Compound	Symmetry	System	Theory	Remark	Result
zincblende Si<sub>0.5</sub>Ge<sub>0.5</sub>	F-43m	Si monovacancy, an ordered alloy, charge -3, spin 1/2, about C2v symmetry, nucleus: Si with 4 Ge at 2.40 to 2.44 Å, 4.47 Å from the atom with the most spin, mean of 4 alike	DD-PBE0 on HSE06 geometries	rough, as it's sensitive to the k-mesh; the isotropic part lacks core polarization	isotropic HFCC of ²⁹Si -6.33 MHz; A<sub>dip</sub>(²⁹Si) (A∥ = A<sub>iso</sub> + 2A_dip) -1.64 MHz
clean Cu(111) vs. methylated amorphous SiO<sub>2</sub> as a proxy for SiOCH, with Si-CH<sub>3</sub> and OH densities of 2.8 and 1.4 nm⁻²	-	initial uptake of bis(cyclopentadienyl)cobalt after the inhibitor aniline (100 Pa; a full layer wherever it stays), P<sub>prec</sub> = 10 Pa	transition-state theory on rev-vdW-DF2//r2SCAN+rVV10 (no better than guessing on published processes)	this method missed its lab check on sticking probabilities; first steps on ideal surfaces, not a film's selectivity; one patch of a glass that a learned potential made; the slab may have a lower form; this approach missed its lab check on selectivity; uptake on Cu(111) is rough; uptake on SiOCH is rough	orders of magnitude by which uptake on Cu(111) is faster than on SiOCH at 150 °C 10.5; orders of magnitude by which uptake on Cu(111) is faster than on SiOCH at 250 °C 7.4; orders of magnitude by which uptake on Cu(111) is faster than on SiOCH at 350 °C 5.4
Rb<sub>2</sub>Zn<sub>5</sub>Sb<sub>4</sub>	Cmcm	geometry optimized at the r²SCAN level, axis convention b < a < c	r²SCAN	without dispersion, so weakly bound layers or chains may lie too far apart; its Fermi surface is small, so slight doping could change this greatly; it has a gap, or nearly one, in some functional, so may be no metal	ballistic conductance per unit area across the (001) plane 0.0111 ×10¹⁵ S/m²; ballistic conductance per unit area across the (100) plane 0.0155 ×10¹⁵ S/m²; ballistic conductance per unit area across the (010) plane 0.00937 ×10¹⁵ S/m²; ballistic conductance per unit area across the (110) plane 0.0117 ×10¹⁵ S/m²; ballistic conductance per unit area across the (101) plane 0.0144 ×10¹⁵ S/m²; ballistic conductance per unit area across the (011) plane 0.00995 ×10¹⁵ S/m²
CsCl-type NiAl(110)–Cl–CsCl-type NiAl(110) junction with 6.9 Cl atoms per nm²	-	bottom-to-top order, close-packed directions parallel	LAK + Landauer transport	the same calculation in r2SCAN missed its lab check on sharp joins of pure metals; an idealized interface	area-specific resistance 28.7 fΩ m²; mean probability of electron backscattering at the interface 96.7 %; area-normalised Landauer conductance, G/A 0.03373 ×10¹⁵ S/m²
initially bare TiN(100), after adsorbing 5.6 Br per nm²	-	0.71 nm² cell	r2SCAN+rVV10	-	average Bader charge on added Br atoms coordinated to 1 Ti -0.52 e; mean Br-Ti bond distance for added Br coordinated to 1 Ti 2.399 Å
monoclinic arsenic triselenide	-	Ge substituting for Se, occupying 4e with 2 As neighbours at an average 2.43 Å	r2SCAN+rVV10	-	shortest Ge–As separation, defect charge -2 2.49 Å; off-center distance of the Ge dopant, charge state -2 0.61 Å
Al<sub>3</sub>O<sub>3</sub>N (amorphous)	-	one H2 molecule, bottleneck geometry for a single cell: centre to nearest atom of the empty glass 0.94 Å, ring composition 4 Al, 1 N and 3 O, shortest guest–glass separation H···O 1.60 Å	r2SCAN+rVV10	a learned potential made the glass; bonds of the glass change; for the intact gas, which may also react with the glass	site-to-site jump distance across the barrier 3.2 Å; maximum host-atom displacement between the endpoints of the migration step 0.3 Å; E<sub>m</sub> of that single hop from its higher-energy site (coarser settings) 0.77 eV; single-jump E<sub>a</sub> from the more stable side (coarser settings) 1.77 eV
gas-phase reaction Sb(nPr)3 → Sb(nPr)2 + nPr	-	-	PBE0-D3(BJ)	-	r(Sb-C), leaving ligand, reactant geometry 2.172 Å; total Wiberg-Mayer bond index to the leaving ligand 0.93; k<sub>rel</sub> (relaxed force constant) of the bond undergoing dissociation 195 N/m; QTAIM charge of the leaving ligand in the reactant -0.34 e; bond snapping energy (electronic, unrelaxed fragments) 280 kJ/mol